Calculations on a suspended 6-cation-layer-thick TiO2 membrane cut parallel to the (101) plane of anatase (I41/amd) (2×1 cell, bare, doped with 1 Zr for Ti per 39 Å² cell, dopants in the second cation layer) with r2SCAN on r2SCAN+rVV10 geometries (remark: the same calculation in r2SCAN+rVV10 missed its lab check) yield a segregation energy from the film's middle (negative if favorable) of -0.050 eV per Zr.